Computed values

r2SCAN gives CdZn5S4Se2 (P3m1) (at 2 GPa) a dilatation ΔV/V of -2.667 %. MACE-MPA-0 (machine-learned potential) gives orthorhombic Al$_2$PtIr (Pmmm, no. 47) a polycrystalline shear modulus in the Voigt-Reuss-Hill approximation of 75.34 GPa, a Hill Young's modulus E$_H$ of 204.7 GPa, an isotropic Poisson ratio (VRH) of 0.359, a speed of sound (longitudinal, polycrystalline) of 5.152 km s⁻¹, a transverse wave speed c$_T$ in a polycrystalline solid of 2.418 km s⁻¹ and an elastic Debye temperature θ$_D$ of 334.5 K. HSE06 predicts that rhombohedral Zn$_3$CaBa$_2$O$_3$S$_3$ (R3, no. 146) has a calculated bandgap energy of 3.65 eV. N12 gives trigonal Al$_3$GaN$_3$As (P3m1, no. 156) (-2.4% isotropic strain within the (0001) plane) a N(E) within ~0.2 eV of E$_F$ of 0.323 states/eV per atom and an average in-plane stress (σ$_{xx}$ + σ$_{yy}$)/2 (tensile > 0) of -1.222 GPa. PET-OMAD-S (machine-learned potential) gives rhombohedral Pt$_2$NaSe$_3$ (R$\bar{3}$m, no. 166) an atomic volume of 22.4 Å³/atom. MACE-MPA-0+D3(BJ) (machine-learned potential) predicts that tetragonal YSbOS$_2$ (P4/nmm, no. 129) (remark: without LO-TO splitting) has a highest phonon wavenumber at q = 0 (without LO–TO splitting) of 514 1/cm. MACE-MPA-0 (machine-learned potential) gives tetragonal AgW$_4$ (I4/mmm, no. 139) a lowest ω$_{opt}$(Γ) (< 0 if imaginary) of 76.22 1/cm. revTPSS gives Ru2Al3 (I4/mmm) (-4.5% biaxial strain in the (110) plane) a N(E) within ~0.2 eV of E$_F$ of 0.249 states/eV per atom, a strain energy of 80.62 meV atom⁻¹ and an average in-plane stress (σ$_{xx}$ + σ$_{yy}$)/2 (tensile > 0) of -23.57 GPa. HSE06 predicts that rhombohedral ordered LiMg$_{0.5}$Zn$_{0.5}$N (R3m, no. 160) (+3% [11$\bar{2}$0]/[1$\bar{1}$00] shear strain) has a calculated direct gap E$_g$,dir of 2.587 eV. rVV10 gives trigonal AlIn$_5$P$_5$As (P3m1, no. 156) (remark: doubtful: the gap is so narrow that the bands may be crossed or inverted) a calculated bandgap energy of 0.06 eV. LDA gives cubic Ca$_3$PBr$_3$ (Pm$\bar{3}$m, no. 221) (-1% uniaxial strain parallel to [001]) an atomic volume of 26.4 Å³/atom. HSE06 predicts that tetragonal ordered In$_{0.5}$Al$_{0.5}$Sb$_{0.25}$As$_{0.75}$ (P$\bar{4}$m2, no. 115) (-0.75% uniaxial strain parallel to [001]) has a lattice constant a of 4.253 Å, a cell length c of 11.90 Å, a ρ$_{calc}$ of 4.859 g/cm3, an average nearest-neighbor distance of 2.566 Å, a smallest first-neighbour distance of arsenic of 2.497 Å and a d$_{max}$ from As to its first coordination shell of 2.636 Å.